crystal  space group  theory  remark  formation energy referenced to the P2/m phases of HfSTe and HfSeTe [meV atom⁻¹]
ordered HfSe0.5S0.5Te  C2/m, No. 12  DFT (LDA)  doubtful: it includes the strain energy of another functional's geometry  3.294
Hf$_4$Se$_3$STe$_4$  #8  rev-vdW-DF2  -  1.091